Simulation summary

One impact of a neutral 25 eV Cl atom on bare Mo(110) (incident along the normal, on a line that passes 0.87 Å from Mo at the top and 0.84 Å from Mo 2.1 Å below the top, slab at 0 K, at the moment of the greatest force on the projectile) was studied in PBEsol on r2SCAN geometries (remark: not checked against measurements; one trajectory, not a mean), where its relative potential energy (reference: substrate at rest, projectile far from the surface) equals 10.49 eV.

Within PBEsol on r2SCAN geometries, one impact of a neutral 25 eV He atom on bare W(100) (incident along the normal, on a line that passes 0.53 Å from W at the top and 1.73 Å from W 1.5 Å below the top, slab at 0 K, at the moment of the greatest force on the projectile) (remark: not checked against measurements; one trajectory, not a mean) is found to have a relative potential energy (reference: substrate at rest, projectile far from the surface) of 18.65 eV.

One impact of a neutral 25 eV Ar atom on fluorinated monoclinic HfO2(-111) surface with 18.3 F atoms per nm² (incident along the normal, aimed at a point 0.1 Å from the highest atom, which is F, on a line that passes 0.08 Å from F 1.8 Å above the top and 0.69 Å from Hf at the top, slab at 0 K, at the moment of the greatest force on the projectile) was studied in RPBE on r2SCAN geometries (remark: not checked against measurements; one trajectory, not a mean), where its relative potential energy (reference: substrate at rest, projectile far from the surface) equals 12.51 eV.

Within r2SCAN+rVV10 on r2SCAN geometries, one impact of a neutral 14.3 eV Xe atom on bare Pt(111) slab (configuration of maximum force on the projectile, approach at 45° from perpendicular, extrapolated incoming path passing two first-layer Pt atoms at 1.31 and 1.61 Å, target temperature 0 K) (remark: not checked against measurements; one trajectory, not a mean) is found to have a relative potential energy (reference: substrate at rest, projectile far from the surface) of 5.22 eV.

One impact of a neutral 5 eV H atom on pristine Si(100) in the p(2×2) asymmetric-dimer structure (incident perpendicular to a 0 K slab, targeted 0.1 Å from the uppermost Si atom, undeflected path passing 0.10 Å from a top Si atom and 1.82 Å from one 1.4 Å below the top, at the instant of peak force on the projectile) was studied in r2SCAN+rVV10 on r2SCAN geometries (remark: not checked against measurements; one trajectory, not a mean), where its relative potential energy (reference: substrate at rest, projectile far from the surface) equals 4.73 eV.

One impact of a neutral 36 eV Ar atom on graphite(0001) (incident along the normal, on a line that passes 0.70 Å from C at the top and 0.72 Å from C at the top, slab at 0 K, at the moment of the greatest force on the projectile) was studied in r2SCAN+rVV10 on r2SCAN geometries (remark: not checked against measurements; one trajectory, not a mean), where its relative potential energy (reference: substrate at rest, projectile far from the surface) equals 16.58 eV.

Within RPBE on r2SCAN geometries, one impact of a neutral 5 eV H atom on bare Cu(111) slab (incident along the normal, on a line that passes 0.71 Å from Cu at the top and 1.90 Å from Cu at the top, slab at 0 K, at the moment of the greatest force on the projectile) (remark: not checked against measurements; one trajectory, not a mean; leaves out the loss to the electrons, which may be larger) is found to have a relative potential energy (reference: substrate at rest, projectile far from the surface) of 2.01 eV.

Within r2SCAN+rVV10 on r2SCAN geometries, one impact of a neutral 25 eV Ar atom on monolayer of MoS2 (incident along the normal, on a line that passes 1.44 Å from S at the top and 1.89 Å from S at the top, slab at 0 K, at the moment of the greatest force on the projectile) (remark: not checked against measurements; one trajectory, not a mean) is found to have a relative potential energy (reference: substrate at rest, projectile far from the surface) of 10.07 eV.